r2SCAN gives the (20-21) surface of NiRh3 [P63/mmc] a surface energy of 2.28 J/m².
r²SCAN+rVV10 gives the ScAs3S6 (11-20) surface [R-3, #148] a surface energy of 0.16 J/m².